Calculated properties

Formula; Space group; Case; Method; Number of unpaired electrons in the +1 charge state; Number of unpaired electrons in the 0 charge state
SrMgGe (strontium magnesium germanide); Pnma; germanium-site nitrogen (NGe); r2SCAN with HSE06 band edges; 0.00; 1